First-principles data

Within AM05, Co2PtSiGe (Amm2) (at 6 GPa) is found to have a magnetic moment of 0.00 μB per atom.
ClGaS (Amm2) (+0.75% (001) biaxial strain) was studied in rev-vdW-DF2, where its volume equals 26.4 Å³ per atom.
C4HfMoNb2 (C2/m) (uniaxially strained by +0.75% along [001]) was studied in vdW-DF-C09, where its volume equals 11.2 Å³ per atom.
Within r2SCAN meta-GGA, Pb2SnTe4Zn (R-3m) is found to have a volume of 31.2 Å³ per atom.
AgSbH6 (P4/mmm) (P4/mmm order with 67% unlike pairs) was studied in DFT (PBEsol), where its density of states within about 0.4 eV of the Fermi level equals 0.138 states/eV per atom and its energy relative to the Fm-3m order equals 30.33 meV/atom.
Experiment gives LiBr (rock salt, Fm-3m) at ambient pressure a band gap of 7.6 eV (mostly low-temperature values). Within GW (G0W0 from PBE), wurtzite lithium bromide (P63mc) (under 1.5 GPa pressure) is found to have a calculated smallest direct gap of 7.523 eV.
Ag3Al3Cu (R3m) was studied in v2-sregTM, where its density of states within about 0.2 eV of the Fermi level equals 0.310 states/eV per atom.
Within DFT-LDA, AsSbSc2 (Fd-3m) (remark: doubtful: it includes the strain energy of another functional's geometry) is found to have an energy relative to the P4/mmm order of -50.83 meV/atom.
Within BEEF-vdW, AlFe2GaRh2Ti2 (P-4m2) (under +6.75% shear between [100] and [001]) is found to have an energy relative to the unstrained cell of 21.33 meV/atom and a shear stress of 7.587 GPa.
Within AM05, Au2Ti (I4/mmm) (-0.75% (110) biaxial strain) is found to have a mean Fermi velocity of 1.674 10⁵ m/s.
Within DFT (PBEsol), Ti2PtNiSi2 (R3m) is found to have a formation energy of -0.88 eV per atom.
Ag2BaMgNb2O8 (P-3) was studied in DFT (PBEsol) (remark: doubtful: two programs disagree under PBEsol), where its formation energy equals -2.25 eV per atom.
Within OFR2, AlMg2Pd (P63/mmc) is found to have a density of states within about 0.2 eV of the Fermi level of 0.304 states/eV per atom.
Al4As3InN2 (R3m) was studied in PET-OMat-S (machine-learned potential), where its bulk modulus equals 80 GPa.
Within BLYP, B4InMn2W (Pmmm) is found to have a density of states within about 0.2 eV of the Fermi level of 0.472 states/eV per atom, a spin polarisation near the Fermi level of -10.60 % and a largest spin moment on one atom of 1.297 μB.
Cd5ZnS3Te3 (Cm) was studied in Stillinger-Weber (force field), where its volume equals 28.2 Å³ per atom.